Calculated properties

pyrochlore Tb2Ru2O7, Va_Tb⁰, Tb-rich chemical potentials by r2SCAN => unrelaxed formation energy 11.75 eV, change of net moment without 4f moments 2.9 μB
BaMn2O(PO4)2 in C2, Va_P⁰, P-rich chemical potentials by r2SCAN+U => unrelaxed formation energy 15.44 eV, change of net moment -1 μB
zinc-blende BeSe in F-43m, Va_Se⁰, Se-rich chemical potentials by r2SCAN => unrelaxed formation energy 5.39 eV, change of net moment 0.0 μB
SiB3 in Imma, Va_B⁰, 8h position, fractional coordinates 0, 0.07, 0.28, under boron-rich conditions by r2SCAN => unrelaxed formation energy 5.06 eV, change of net moment 1 μB
BeSnP2 in I-42d, Va_P⁰, P-rich chemical potentials by r2SCAN => unrelaxed formation energy 2.99 eV, change of net moment 1 μB
YRh3B2 in P6/mmm, neutral B vacancy, B-rich by r2SCAN => unrelaxed formation energy 1.14 eV, change of net moment 0.0 μB
ZrNi4In in F-43m, Va_Ni⁰, Ni-rich chemical potentials by r2SCAN => unrelaxed formation energy 1.64 eV
BaSr2GaO4F in I4/mcm, neutral Ga vacancy, Ga-rich by r2SCAN => unrelaxed formation energy 9.33 eV, change of net moment 1 μB
AlSiCN in P3m1, Va_N⁰, N-rich chemical potentials by r2SCAN => unrelaxed formation energy 6.30 eV, change of net moment 1 μB
KGaH2 in Cmcm, neutral Ga vacancy, Ga-rich by r2SCAN => unrelaxed formation energy 4.65 eV, change of net moment 1 μB
orthorhombic Sc2Mo3O12, Va_O⁰, Wyckoff position 8d at (0.09, 0.08, 0.17), in the O-rich limit by r2SCAN => unrelaxed formation energy 5.61 eV, change of net moment 0.0 μB
Mg5Te4S in I-4m2, Va_Te⁰, tellurium-rich environment, lattice site 4f at (x, y, z) = (0, 0.5, 0.05) by r2SCAN+rVV10 => unrelaxed formation energy 4.46 eV, change of net moment 0.0 μB
Ca6Al7O16 in I-43d, Va_O⁰, 16c position, (x, y, z) = (0.07, 0.07, 0.07), oxygen-rich environment by r2SCAN => unrelaxed formation energy 6.57 eV
SrGa4O7 in C2/c, Va_O⁰, Wyckoff position 8f (0.12, 0.26, 0.65), in the O-rich limit by r2SCAN => unrelaxed formation energy 4.83 eV, change of net moment 0.0 μB
YCo2In in Pmma, Va_Y⁰, Y-rich chemical potentials by r2SCAN => unrelaxed formation energy 2.86 eV, change of net moment 0.5 μB
Ba6Te5 in C2/m, neutral Te vacancy, site 4h at 0 0.17 0.5, Te-rich by r2SCAN+rVV10 => unrelaxed formation energy 4.51 eV, change of net moment -1.5 μB